| Formula | Symmetry | System | Functional | Remark | Result |
|---|---|---|---|---|---|
| cobalt disilicide | Fm-3m | substitutional Pt impurity at the Co site | PBEsol on r2SCAN geometries | not checked against measurements | defect formation energy of dissolved Pt, chemical potentials fixed by bulk Pt and bulk Co 0.18 eV |
| V_O in a-In-Ga-Zn-O (In:Ga:Zn = 1:3:6) | - | average over samples, Fermi energy at the conduction band bottom, with respect to ½O2 | HSE06 | a learned potential made the glass; not checked against measurements | combined formation (lowest) and long-range migration energy, E_f + E_b, in the +2 charge state 4.16 eV |